First-principles data

According to HSE, a Si dangling bond (backed by three Si) with added O near the interface of HfO2 on Si(001) (0.6 Å into the Si from interface 1, the upper (001) face of Si against HfO2) (remark: one site in one model; the site was built around H, so may be tight; a lower structure may be missing; the passivant also bonds to other atoms; not checked against measurements) has an oxygen binding energy (positive when bound, relative to the free atom) for a charge-conserving reaction at q = -1 of 6.29 eV, an O binding energy with respect to the isolated atom, Fermi energy at the centre of the Si band gap (positive if binding is favourable) of 6.00 eV and an E_bind (isolated O atom reference, E_F = E_CBM(Si), > 0 if bound) of 6.29 eV.
According to r²SCAN, a Si dangling bond (backed by two Ge and one O) with added O near the interface of HfO2/SiO2 on Si0.75Ge0.25(001) strained to Si (0.4 Å into the Si0.75Ge0.25 from interface 4, the lower (001) face of Si0.75Ge0.25 against SiO2) (remark: one site in one model; the site was built around H, so may be tight; a lower structure may be missing; the passivant also bonds to other atoms; includes a wider rearrangement of the stack; not checked against measurements) has an oxygen binding energy (positive when bound, relative to the free atom) for a charge-conserving reaction at q = -1 of 7.02 eV, a binding energy relative to an isolated O atom (positive if bound) with the Fermi level at the valence band maximum of Si0.75Ge0.25 of 6.54 eV, a BE w.r.t. free O atom (positive = bound, midgap E_F in Si0.75Ge0.25) of 6.83 eV and a BE w.r.t. free O atom (positive = bound, E_F at Si0.75Ge0.25 CB edge) of 7.02 eV.
According to HISS, a Si dangling bond (backed by two N and one O) with added O near the interface of Si4O5N2 on Si(001) (1.9 angstroms inside the Si4O5N2 (amorphous) from interface 1) (remark: one site in one model; the site was built around H, so may be tight; a lower structure may be missing; the passivant also bonds to other atoms; not checked against measurements) has an oxygen binding energy (positive when bound, relative to the free atom) for a charge-conserving reaction at q = -1 of 7.92 eV, an oxygen binding energy referenced to the free atom for a Fermi level at the silicon valence band edge (positive when bound) of 4.65 eV, an O binding energy with respect to the isolated atom, Fermi energy at the centre of the Si band gap (positive if binding is favourable) of 6.06 eV and an E_bind (isolated O atom reference, E_F = E_CBM(Si), > 0 if bound) of 7.35 eV.
At the HSE level, a Si dangling bond (backed by three N) with added O near the interface of SiO2 on Si3N4 (2.0 angstroms inside the Si3N4 (amorphous) from interface 1) (remark: one site in one model; the site was built around H, so may be tight; a lower structure may be missing; the defect moves or rebonds away from this site; not checked against measurements) shows an oxygen binding energy (positive when bound, relative to the free atom) for a charge-conserving reaction at q = 0 of 5.50 eV, an oxygen binding energy (positive when bound, relative to the free atom) for a charge-conserving reaction at q = -1 of 7.23 eV, an energy required to remove the O atom to a free atom, with the Fermi level at the VBM of amorphous Si3N4 of 4.39 eV, an energy required to remove the O atom to a free atom, with the Fermi level at midgap of amorphous Si3N4 of 6.67 eV and a dissociation energy for release of a free O atom, E_F = E_CBM of a-Si3N4 of 7.23 eV.
At the HSE level, a Si dangling bond (backed by three Si, a model of the Pb1 centre) with added O near the interface of SiO2/Si(001) interface (d_int = 0.7 Å (in Si, from interface #2)) (remark: one site in one model; the site was built around H, so may be tight; a lower structure may be missing; the passivant also bonds to other atoms; the defect moves or rebonds away from this site; not checked against measurements) shows an oxygen binding energy (positive when bound, relative to the free atom) for a charge-conserving reaction at q = +1 of 6.10 eV and an oxygen binding energy referenced to the free atom for a Fermi level at the silicon valence band edge (positive when bound) of 5.96 eV.